Simulation summary

layered hexagonal (held flat) GaN with Ca on 25% of the cation sites and Sn on 25% of the cation sites, stress-free, one quasi-random Ga24Ca12Sn12N48 cell; DFT-PBEsol (remark: not checked against measurements); unit-cell edge length a 3.595 Å; c-axis length 4.701 Å